DFT results

We ran ωB97M-V//ωB97X-D3(BJ) on the gas-phase dissociative ionization e⁻ + AcOMe → CH3C(O)OCH2 + H⁺ + 2 e⁻ (parent molecule: methyl acetate) (remark: a structure keeps a stray imaginary mode) and found that its thermochemical threshold energy at 0 K is 17.62 eV. We ran r2SCAN-D4//ωB97X-D3(BJ) on the gas-phase ion-pair formation e⁻ + GaMe2F → GaMeF⁺ + CH3⁻ + e⁻ (remark: not checked against measurements) and found that its thermochemical threshold energy at 0 K is 10.47 eV. When the gas-phase dissociative electron attachment e⁻ + WClBr2 → WBr2⁻ + Cl is calculated with B2GP-PLYP-D3(BJ)//ωB97X-D3(BJ) (remark: not checked against measurements; a ground state's spin is unsure), the thermochemical threshold energy at 0 K is 2.54 eV. When the gas-phase dissociative electron attachment e⁻ + Se(NEtMe)(OH) → Se(NEtMe)⁻ + OH is calculated with B2GP-PLYP-D3(BJ)//ωB97X-D3(BJ) (remark: not checked against measurements), the thermochemical threshold energy at 0 K is 1.12 eV. We ran CCSD(T)//ωB97X-D3(BJ) on the gas-phase dissociative ionization e⁻ + nPr → C3H6⁺ + H + 2 e⁻ (parent molecule: propyl radical) (remark: not checked against measurements) and found that its thermochemical threshold energy at 0 K is 11.06 eV. When dissociative electron attachment to gas-phase InF(NH2)2 forming NH2⁻ and InF(NH2) is calculated with ωB97M-V//ωB97X-D3(BJ) (remark: not checked against measurements), the thermochemical threshold energy at 0 K is 2.33 eV. When the gas-phase ion-pair formation e⁻ + AlH3(NHMe2) → AlH3⁻ + HNMe2⁺ + e⁻ is calculated with B2GP-PLYP-D3(BJ)//ωB97X-D3(BJ) (remark: not checked against measurements), the thermochemical threshold energy at 0 K is 9.26 eV. We ran r2SCAN-D4//ωB97X-D3(BJ) on the gas-phase dissociative electron attachment e⁻ + GaMe(hfac) → Ga(hfac) + CH3⁻ (hfac: hexafluoroacetylacetonato) (remark: not checked against measurements) and found that its thermochemical threshold energy at 0 K is 1.52 eV. We ran CCSD(T)//ωB97X-D3(BJ) on the reaction ZnCl(O2CH)(g) + e⁻ → ZnCl⁻(g) + O2CH(g) (remark: not checked against measurements) and found that its thermochemical threshold energy at 0 K is 2.59 eV. When the gas-phase dissociative electron attachment e⁻ + MoF5(NHMe) → MoF4(NHMe) + F⁻ is calculated with PBE0-D3(BJ)//ωB97X-D3(BJ) (remark: not checked against measurements), the thermochemical threshold energy at 0 K is -0.04 eV. When the electron-attachment-induced fragmentation of vapor-phase CrO2(NH2)2 into CrO(NH2)2⁻ and neutral O is calculated with r2SCAN-D4//ωB97X-D3(BJ) (remark: not checked against measurements; the double hybrid and the other functionals disagree; a structure keeps a stray imaginary mode), the thermochemical threshold energy at 0 K is 4.43 eV. When the gas-phase dissociative ionization e⁻ + MoCp(CO)(NO) → MoCp(CO)⁺ + NO + 2 e⁻ is calculated with B2GP-PLYP-D3(BJ)//ωB97X-D3(BJ) (remark: not checked against measurements), the thermochemical threshold energy at 0 K is 10.38 eV.